Computed values

r2SCAN predicts that a substitutional In impurity at the Cu site (In(Cu)) (site 2 of 3) in gamma-copper molybdate (1 in 6) (remark: doubtful: two programs disagree under PBEsol) has a calculated max. energy gap near EF of 0.685 eV.